Pd₃Au₂In₂Sn (R3m), platinum replacing palladium (Pt_Pd) (next to 4 Au, 4 In and 3 Pd), 8.33% Pt-doped by HSE06 → density of states within about 0.4 eV of the Fermi level 0.275 states/eV per atom
fcc Ir (Fm-3m) by LDA → density of states within about 0.2 eV of the Fermi level 0.919 states/eV per atom, mean Fermi velocity 7.877 10⁵ m/s
PtPd₂Te₆ (R-3) by PBEsol (remark: without LO-TO splitting) → top optical phonon 184 cm⁻¹
Pt₈Ni (I4/mmm), (100)-oriented surface, t_film = 12.3 Å by HSE06 → net moment 0.50 μB per atom
Ru₃Ir (P-6m2), (11-20)-oriented surface, t_film = 8.1 Å by PET-OMat-S (machine-learned potential) → surface energy 3.23 J/m²
AuAgCu2 (P4/mmm), neutral Cu vacancy, 32-atom cell, from the pure elements by vdW-DF-cx (remark: doubtful: it includes the strain energy of another functional's geometry) → defect formation energy 0.87 eV
CaC2-type barium peroxide, (100)-oriented surface, t_film = 15.1 Å by r2SCAN → electron affinity 1.33 eV
InGa₆As₆Sb (Cm), silicon replacing gallium (Si_Ga) (site 5 of 6), substituted fraction x = 1/18 by r2SCAN → lattice constant a 7.121 Å, lattice constant b 4.115 Å, lattice constant c 23.52 Å, mean distance from the doped site to its 4 nearest neighbours 2.417 Å, change in volume per atom 0.247 %
In₂Ga₂AsSb₃ (P3m1), (11-20)-oriented surface, t_film = 6.6 Å by HSE06 → calculated smallest direct gap 1.126 eV
gold (I4/mmm), substitutional gallium dopant (Ga_Au), substituted fraction x = 1/36 by r2SCAN → lattice constant a 2.918 Å, lattice constant c 4.110 Å, mean distance from the doped site to its 12 nearest neighbours 2.885 Å, change in volume per atom -0.237 %
YFe₄Sn₆ (I-42m), (001)-oriented surface, t_film = 14.1 Å by BEEF-vdW → work function 4.58 eV
CaCo₆As₄ (P-6m2) by HSE12s → density of states within about 0.4 eV of the Fermi level 0.281 states/eV per atom
CaFe2Si2 (I4/mmm), neutral Fe vacancy, 25-atom cell by r2SCAN → mean outward shift of the defect site's first shell of neighbours -0.087 Å, largest shift of a host atom 0.131 Å
ordered W₀.₆₂₅Mo₀.₃₇₅ (P4/mmm), neutral molybdenum-site vacancy (V_Mo) (site 2 of 2), 32-atom simulation cell, Mo-rich chemical potentials by r²SCAN+rVV10 → defect formation energy 4.02 eV
TaPtZn₂ (P4mm), (110)-oriented surface, t_film = 4.0 Å by PBEsol (remark: doubtful) → density of states within about 0.2 eV of the Fermi level 0.706 states/eV per atom
Sr4In2Ga, (10-11) film, about 14 Å thick (on the ordered crystal's own axes) by HSE06 → work function 2.86 eV
Ta₂WVS₈ (P3m1), neutral sulfur-site vacancy (v_S) (site 1 of 8), 36-atom supercell by HSE06+D3(BJ) → density of states within about 0.4 eV of the Fermi level 0.240 states/eV per atom, spin polarisation near the Fermi level 9.96 %, net spin moment of the cell 2.945 μB, largest spin moment on one atom 1.200 μB
Cr₃Rh₄ (I4/mmm), (100)-oriented surface, t_film = 5.3 Å by r²SCAN+rVV10 (remark: doubtful: it includes the strain energy of another functional's geometry) → surface energy 2.94 J/m²
Au₁₆Al₇Ge (Cmmm), middle dopant pair by LDA (remark: doubtful: it includes the strain energy of another functional's geometry) → interaction energy of the pair (negative for attraction) 0.011 eV
ZrVTe₄ (P2/m) by r²SCAN+D3(BJ) → energy of formation -0.72 eV per atom
AcLaTl₂TeSe₃ (Pm) by SevenNet-l3i5 (machine-learned potential) → shear modulus (Hill average) 12.50 GPa, Young's modulus (Hill average) 32.38 GPa, highest zone-centre vibration of the computed cell 128.8 cm⁻¹, energy of mixing from AcLaTl2Se4 and AcLaTl2Te4 in the P2/m structure -1.686 meV/atom, Poisson's ratio (Hill average) 0.295, longitudinal speed of sound in a polycrystal 2.554 km/s
Nb₄GeC₂Sb (P-6m2), (11-20)-oriented surface, t_film = 8.2 Å by r2SCAN → mean distance to the nearest neighbour 2.289 Å, distance between the film's outermost nuclei 7.517 Å, shortest distance between two atoms 2.072 Å
Ca3PBr3 (Pm-3m) by LDA → shear modulus (Hill average) 28.07 GPa, Young's modulus (Hill average) 69.74 GPa, elastic constant C11 109.0 GPa, elastic constant C12 13.13 GPa, elastic constant C44 19.31 GPa, Poisson's ratio (Hill average) 0.242
HfNi₄P₂ (P4₂/mnm), (001)-oriented surface, t_film = 8.8 Å by HSE06 → calculated band gap 0.00 eV